DFT results

Crystal, System, Theory, Calculated smallest direct gap [eV]
MgO, "slab cut parallel to the (10-10) plane, thickness of about 14 Å, with substitution of the outermost Mg by Cd", HSE06@PBE, 2.989